Formula, Space group, Case, Functional, Result
GaInSe2, P63mc, "ultrathin sheet, 3L", DFT (LDA), energy of cleavage 0.16 J m-2
Pb3S2Se2Sn, Pmm2, -, SevenNet-0 (machine-learned potential), polycrystalline shear modulus in the Voigt-Reuss-Hill approximation 11.30 GPa; VRH Young's modulus 30.56 GPa; ω_max(Γ) of the simulation cell 195.6 cm⁻¹; Poisson's ratio ν_H in the Hill approximation 0.352; longitudinal sound velocity v_l (polycrystalline) 2.655 km s⁻¹; S-wave velocity of the polycrystalline material 1.269 km s⁻¹